Calculated properties

cubic perovskite magnesium titanium trioxide
functional: DFT-PBEsol
m_e*: 0.31 m_e

beryllium monosulfide (BeS) (P4_2/mnm)
functional: DFT-PBEsol
m_e*: 0.47 m_e

Mo3WS8 (Imm2), +1.5% uniaxial strain along [100]
functional: DFT-r2SCAN
remark: doubtful
m_e*: 0.60 m_e

Zn5SSe2Te2 (Imm2)
functional: DFT-PBEsol
m_e*: 0.10 m_e